Simulation summary

FrKPo₂ (P6̄m2, hexagonal) by r²SCAN+rVV10 → average volume per atom 52.6 Å3/atom
Al₁₁NaO₁₇ (R3m, rhombohedral) by r²SCAN shifted to the HSE06 gap → n(0) 1.61, high-frequency dielectric constant ε_∞ 2.59, n(589 nm) 1.62, long-wavelength refractive-index anisotropy 0.003, birefringence (λ = 589 nm) 0.003, Abbe number 78 [experiment: Al11NaO17 (diaoyudaoite, P63/mmc): refractive index 1.663 (single crystal, at 589 nm, along c)]